Simulation summary

## Sn₅Te₇ [P3̄m1, no. 164]
MACE-MPA-0 (machine-learned potential) results
remark: doubtful: it includes the strain energy of another functional's geometry
enthalpy of formation: -0.25 eV atom⁻¹

## TaNb₂SiC₄ [P3m1, no. 156], P3m1 ordered phase, 30% dissimilar pairs
HSE06 results
remark: doubtful: it includes the strain energy of another functional's geometry
enthalpy of formation: 0.02 eV atom⁻¹

## Ba₂FeZnN [P4/mmm, no. 123]
PBEsol results
remark: not the ground state; doubtful
enthalpy of formation: -0.27 eV atom⁻¹

## Y3TiCo8 [R3m]
OFR2 results
remark: doubtful: it includes the strain energy of another functional's geometry
enthalpy of formation: -0.17 eV atom⁻¹